Simulation summary

Crystal & System & Method & Remark & log10(R_W(110)/R_SiO$_{2}$) for uptake at 150 °C & log10(R_W(110)/R_SiO$_{2}$) for uptake at 250 °C & log10(R_W(110)/R_SiO$_{2}$) for uptake at 350 °C \\
\hline
pair of bare W(110) and, as its reference, amorphous SiO$_{2}$ with 4.1 OH/nm² & initial uptake of methoxo(methyl)bis(methylcyclopentadienyl)hafnium after the inhibitor acetylacetone (enol) (100 Pa; a full layer wherever it stays), partial pressure of the precursor: 10 Pa & transition-state theory on rev-vdW-DF2//r2SCAN+rVV10 (no better than guessing on published processes) & this method missed its lab check on sticking probabilities; first steps on ideal surfaces, not a film's selectivity; one patch of a glass that a learned potential made; the reference surface relaxed to a lower form; the slab has a lower form; this approach missed its lab check on selectivity; uptake on W(110) may be too high & -20.0 & -16.9 & -14.3 \\